DFT results

Q: What does r2SCAN meta-GGA give for trigonal Li3NdSb2 (P-3m1)?
A: The formation energy from the elements is -1.00 eV atom⁻¹.

Task: estimate the r²SCAN+rVV10 result for cubic CaPb3Br8 (P-43m).
Answer: formation energy from the elements -1.31 eV atom⁻¹

Q: What does r2SCAN meta-GGA give for orthorhombic RbCaI3 (Pnma)?
A: The formation energy from the elements is -1.83 eV atom⁻¹.

Task: estimate the r2SCAN meta-GGA result for Cu2ZnGa (P-3m1).
Answer: formation energy from the elements -0.10 eV atom⁻¹

Task: estimate the r2SCAN meta-GGA result for orthorhombic Re2Al3Ge (Amm2).
Answer: formation energy from the elements -0.27 eV atom⁻¹

Task: estimate the r2SCAN meta-GGA result for Lu3(BO3)(CO3)3 (R3c).
Answer: formation energy from the elements -2.61 eV atom⁻¹

Q: What does r²SCAN+rVV10 give for cubic Cs2LiLuBr6 (Fm-3m)?
A: The formation energy from the elements is -2.07 eV atom⁻¹.

Q: What does r2SCAN meta-GGA give for orthorhombic CsTaWO6 (Ima2) (NSP calculation)?
A: The formation energy from the elements is -2.73 eV atom⁻¹.

Task: estimate the r²SCAN+rVV10 result for monoclinic Hg3(AsO4)2 (P21/c).
Answer: formation energy from the elements -0.99 eV atom⁻¹
When Hg3(AsO4)2 (P21/c) is measured, the formation enthalpy is -1271 kJ/mol (298 K).

Task: estimate the r2SCAN meta-GGA result for Hf2NiH2 (I4/mmm).
Answer: formation energy from the elements -0.46 eV atom⁻¹

Q: What does r²SCAN+rVV10 give for Ca2Pt (Fm-3m)?
A: The formation energy from the elements is -0.76 eV atom⁻¹.

Task: estimate the r²SCAN+rVV10 result for tetragonal InSbO4 (I41md).
Answer: formation energy from the elements -1.75 eV atom⁻¹

Q: What does r2SCAN meta-GGA give for hexagonal YbGa3 (P63/mmc)?
A: The formation energy from the elements is -0.49 eV atom⁻¹.

Task: estimate the HSE06 hybrid DFT result for tetragonal K2Na2Ag2Se3 (I4mm).
Answer: formation energy from the elements -0.88 eV atom⁻¹

Task: estimate the r²SCAN+rVV10 result for monoclinic TlTeO2F (Cm).
Answer: formation energy from the elements -1.32 eV atom⁻¹

Task: estimate the DFT (PBEsol) result for LiCaCd2 (Fm-3m).
Answer: formation energy from the elements -0.24 eV atom⁻¹